DFT results

Within PBEsol+D3(BJ), Na4ZnCdS4 [I222] (remark: doubtful: it includes the strain energy of another functional's geometry) is found to have a ΔEf of -1.02 eV atom⁻¹.
Within rev-vdW-DF2, a sheet of GeI2 [No. 166] (3-layer slab) is found to have a nearest-neighbor distance averaged over all atoms of 3.018 angstrom, a vertical distance between the top and bottom atoms of 17.41 angstrom and a mean interlayer distance of 6.937 angstrom.
Within GGA-PBEsol, ordered Cd0.5Zn0.5Te [No. 160] is found to have a ΔEf of -0.37 eV atom⁻¹.
The (11-20) surface of PdRuSi4 [No. 166] (4.0 Å slab) was studied in GGA-PBE, where its surface energy σ equals 1.04 J/m2.